{"formula": "α-Al2O3 (0001) (hydroxylated, bridging OH: 15.3 nm⁻²)", "case": "C atom (bonded to 3 H and C; one of 2 alike) of intact adsorbed ZnEt2, adsorbed at an areal density of 0.73/nm²", "xc": "r2SCAN ΔSCF on r2SCAN+rVV10 geometries", "remark": "its lab check passed, but had no case like this", "C 1s binding energy (referenced to the vacuum level of the adsorbate-free surface, calibrated to one measured line) [eV]": 288.90}
{"formula": "gas-phase proton-transfer reaction ScCl3 + N2H4 → Sc(NH2NH)Cl2 + HCl", "xc": "PBE0-D3(BJ)//ωB97X-D3(BJ)", "remark": "the same calculation in ωB97M-V missed its lab check on activation energies; the saddle lies below the separated products", "activation enthalpy at 298 K relative to the separated reactants on the singlet surface [kJ mol⁻¹]": -18.8}
{"formula": "the aqueous conversion of [Sb(C2H3O2)(OH)2(H2O)] (square pyramidal, singlet, ligand bound by 2 carboxyl O) to [Sb(C2H3O2)(OH)2] (trigonal pyramidal, singlet, ligand bound by 1 carboxyl O)", "case": "balanced by liquid water; ligand, in any protonation state: acetate", "xc": "ωB97M-V/SMD//B3LYP-D4 with 12 explicit outer waters and a learned potential's vibrations", "remark": "not checked against measurements; unsure by about 10 kJ/mol", "standard Gibbs free energy change at 25 °C [kJ mol⁻¹]": 10.0}
{"formula": "a-InGaZnO4 obtained at a quenching rate of 3 K ps⁻¹", "case": "O atom (bonded to 1 Ga and 2 Zn at 1.79 to 1.97 Å), no defects, quench #8", "xc": "HSE06 on r2SCAN geometries", "remark": "such values missed their lab check; a learned potential made the glass", "¹⁷O QCC (C_Q) [MHz]": 5.07}
{"formula": "H-covered Si(001)-2×1 with unrebonded SB steps", "case": "reaction Si2H6(g) + H* → Si2H5* + H2(g) (exchange with a surface group; the molecule's Si atom gives one of its own H atoms to the leaving group, and takes the surface's) at a surface Si atom at a step's edge, 4.73 nm² cell", "xc": "r2SCAN+rVV10", "d(Si-Si) of the new bond, product [angstrom]": 2.35, "product-state bond length of the newly formed Si–H bond [angstrom]": 1.49}
{"formula": "HI(a) + O(a) → OH(a) + I(a) on Co(0001)", "xc": "r2SCAN+rVV10//rev-vdW-DF2", "remark": "the same calculation in rev-vdW-DF2 missed its lab check; no saddle, as the path falls straight to the products; the top lies below the separated reactants or products", "maximum energy along the proposed reaction path, relative to the separately adsorbed reactants [eV]": -0.03}
{"formula": "gas-phase abstraction pathway from NbBr5 + SiH3 to NbBr4 + SiH3Br", "xc": "PW6B95-D3(BJ)//ωB97X-D3(BJ)", "remark": "the same calculation in ωB97M-V missed its lab check on transition metals' reaction enthalpies", "molar reaction enthalpy ΔrH at T = 298 K [kJ mol⁻¹]": -174.3}
{"formula": "Hf0.5Zr0.5O2 in the tetragonal P42/nmc phase", "case": "lattice-matched to the polar phase's (111) plane under +1% biaxial strain, own minimum-energy orientation, cation disorder from a single Hf16Zr16O64 SQS", "xc": "r2SCAN+rVV10", "crystallographic density [g/cm^3]": 8.252, "effective polar phonon frequency [cm^-1]": 159}
{"formula": "the reaction NCCHO* → CHCN* + O* on Cu(111)", "xc": "RPBE//rev-vdW-DF2", "remark": "not checked against measurements", "ΔE of reaction with adsorbates at infinite separation [eV]": 0.34}
{"formula": "CH3C(C)CH2* → CH2CC* + CH3* on Al-terminated RuAl(100)", "xc": "harmonic transition-state theory on r2SCAN+rVV10//rev-vdW-DF2", "remark": "the same calculation in rev-vdW-DF2 missed its lab check on barriers; a stray imaginary mode, so a lower structure may lie near", "decadic logarithm of the forward rate coefficient in s⁻¹ at 200 °C": -1.5, "decadic logarithm of the forward rate coefficient in s⁻¹ at 300 °C": 1.1, "decadic logarithm of the forward rate coefficient in s⁻¹ at 400 °C": 2.9, "log10(k_rev/s⁻¹) at 300 °C, per site at unit coverages": 4.3}
{"formula": "bare W(110)", "case": "MoO2Cl2 adsorbed on a full inhibitor layer of dichlorodimethylsilane (bound by SiMe2Cl2 → SiC2H6* + 2 Cl*; 2.0 per nm²), 1.48 nm² cell", "xc": "optB88-vdW//r2SCAN+rVV10", "remark": "not checked against measurements; the inhibitors move aside, over an unknown barrier", "adsorption energy of the intact molecule, negative when bound [eV]": -2.67}
{"formula": "clean Si(001)-(2×1) with one P atom in the nearest equivalent top-layer site not bonded to the reaction site", "case": "reaction SiH3CH3(g) → SiH2CH3* + H* (dissociative adsorption) at the two atoms of one dimer (bare Si and bare Si), 2.36 nm² slab cell", "xc": "transition-state theory on rev-vdW-DF2//r2SCAN+rVV10", "remark": "r2SCAN+rVV10 missed its lab check on barriers", "log₁₀ of the rate of crossing the barrier from the gas, per free site, in s⁻¹, at p = 1 Torr and T = 400 °C": 2.4, "log₁₀ of the rate of crossing the barrier from the gas, per free site, in s⁻¹, at p = 1 Torr and T = 600 °C": 2.3, "log₁₀ of the rate of crossing the barrier from the gas, per free site, in s⁻¹, at p = 1 Torr and T = 800 °C": 2.3, "log₁₀ of the rate of crossing the barrier from the gas, per free site, in s⁻¹, at p = 1 Torr and T = 1000 °C": 2.3, "log₁₀ of the first-order rate constant for reaction from the adsorbed state, in s⁻¹, at 400 °C": 9.2, "log₁₀ of the first-order rate constant for reaction from the adsorbed state, in s⁻¹, at 600 °C": 9.9}